Calculated properties

B2GP-PLYP-D3(BJ)//ωB97X-D3(BJ) predicts that gaseous BMe2(NSi2H6) (name: (disilylamino)dimethylborane) (remark: not checked against measurements; the ion is at best metastable) has an EA_ad of -0.85 eV and an anion vertical detachment energy of 0.71 eV. r²SCAN-D4//ωB97X-D3(BJ) gives gaseous Al(vinyl) (name: vinylaluminium) (remark: not checked against measurements; more diffuse functions might bind the anion more; the ion is at best metastable) an EA_ad of 0.41 eV and an anion vertical detachment energy of 0.44 eV. B2GP-PLYP-D3(BJ)//ωB97X-D3(BJ) gives gaseous MnCp2 (name: bis(cyclopentadienyl)manganese) (remark: not checked against measurements; the double hybrid and the other functionals disagree; a ground state's spin is unsure) an EA_ad of 1.32 eV. CCSD(T)//ωB97X-D3(BJ) predicts that gaseous BMe3(OH2) (name: aquatrimethylboron) (remark: not checked against measurements; the ion is at best metastable; a dipole-bound anion wouldn't show in this basis) has an EA_ad (anion is a loosely bound fragment complex) of -0.60 eV. CCSD(T)//ωB97X-D3(BJ) predicts that gaseous HCOF (name: formyl fluoride) (remark: not checked against measurements; the ion is at best metastable) has an EA_ad of -0.67 eV and an anion vertical detachment energy of 0.59 eV. CCSD(T)//ωB97X-D3(BJ) predicts that gaseous SeO2Cl2 (name: dichlorodioxoselenium) has an EA_ad of 3.46 eV. ωB97M-V//ωB97X-D3(BJ) gives gaseous SnMe2(SiMe3) (name: dimethyl(trimethylsilyl)tin) (remark: not checked against measurements) an EA_ad of 1.63 eV. ωB97M-V//ωB97X-D3(BJ) predicts that gaseous BCl2(OEt) (name: dichloro(ethoxy)borane) (remark: not checked against measurements; the ion is at best metastable; a dipole-bound anion wouldn't show in this basis) has an EA_ad of -0.40 eV. B2GP-PLYP-D3(BJ)//ωB97X-D3(BJ) predicts that gaseous HfCp2 (name: bis(cyclopentadienyl)hafnium) (remark: not checked against measurements; a ground state's spin is unsure; more diffuse functions might bind the anion more) has an EA_ad of 0.19 eV. r²SCAN-D4//ωB97X-D3(BJ) gives gaseous SiF (name: fluorosilylidyne radical) (remark: this method's mean absolute error is over its lab check's limit) an EA_ad of 1.03 eV. ωB97M-V//ωB97X-D3(BJ) gives gaseous NbS (name: niobium monosulfide) (remark: not checked against measurements; a ground state's spin is unsure; spin-contaminated) an EA_ad of 1.28 eV and an anion vertical detachment energy of 1.31 eV. CCSD(T)//ωB97X-D3(BJ) gives gaseous SnH3(OMe) (name: trihydrido(methoxo)tin) (remark: not checked against measurements; the ion is at best metastable) an EA_ad of -0.04 eV and an anion vertical detachment energy of 1.49 eV. ωB97M-V//ωB97X-D3(BJ) gives gaseous Ni(CO)3(NH3) (name: amminetricarbonylnickel) (remark: not checked against measurements) an EA_ad (anion is a loosely bound fragment complex) of 0.56 eV and a vertical detachment energy of the anion (weakly bound fragments) of 1.22 eV. r²SCAN-D4//ωB97X-D3(BJ) predicts that gaseous B(CH2SiMe3)Cl2 (name: dichloro(trimethylsilylmethyl)borane) (remark: not checked against measurements; the ion is at best metastable) has an EA_ad of 0.16 eV and an anion vertical detachment energy of 1.25 eV. ωB97M-V//ωB97X-D3(BJ) predicts that gaseous RhCp(NMe3) (name: (cyclopentadienyl)(trimethylamine)rhodium) (remark: not checked against measurements; a ground state's spin is unsure; the ion is at best metastable; a dipole-bound anion wouldn't show in this basis) has an EA_ad of -0.07 eV. ωB97M-V//ωB97X-D3(BJ) predicts that gaseous Ti(iPr)(OMe)2 (name: isopropyldimethoxotitanium) (remark: not checked against measurements; a ground state's spin is unsure) has an EA_ad of 0.23 eV.